Calculations on AlAs6Ga4Sc (No. 8) with PBE yield a mixing enthalpy with respect to Cm Ga2AlAs3 and Cm Ga2ScAs3 of 4.923 meV atom⁻¹.